DFT results

| Crystal | System | Theory | Remark | Binding energy Eb of the carbon 1s level with respect to the vacuum level of the surface without adsorbates (calibrated to one measured line) [eV] |
|---|---|---|---|---|
| dehydrated a-SiO2 surface carrying free OH groups (1.4 per nm²) alongside strained, exposed Si atoms | C atom (in C7H5CoO2; bonded to O and Co, and to O of the surface) of reacted CoCp(CO)2 (inserted into a surface Si-O bond), adsorption density 0.69 nm⁻² | PBEsol ΔSCF on r2SCAN+rVV10 geometries | its lab check passed, but had no case like this; one small patch, and a learned potential made the glass; the surface is metastable, as it has a lower form; other products may be lower | 293.58 |